Simulation summary

The Ir_Zn defect in wurtzite ZnO (charge 0, spin 3/2, about C3v symmetry, nucleus: Zn with 4 O at 1.96 to 1.98 Å, 3.26 Å from the atom with the most spin, mean of 6 alike) was studied in PBEsol on HSE06 geometries, where its C_Q(⁶⁷Zn) equals -3.08 MHz and its atomic spin population (Voronoi partitioning) equals 0.013 electrons.